Computed values

When Ir3Rh3V2 (Pmmm, no. 47) is calculated with r2SCAN, the avg. Bader charge (V) is 1.36 e, the avg. Bader charge (Rh) is -0.31 e and the avg. Bader charge (Ir) is -0.60 e.